Calculated properties

Mg₂Cd₃S₄Te in I4̄m2, Cu on the Mg site (Cu_Mg), doped with 10% copper by LDA → M_tot per cell 0.984 Bohr magnetons, maximum local spin moment 0.203 Bohr magnetons
Ga₄P₂AsSb in Pm, neutral Ga-on-As antisite (Ga_As), supercell size: 32 atoms by mBEEF (remark: doubtful) → M_tot per cell 0.164 Bohr magnetons, maximum local spin moment 0.020 Bohr magnetons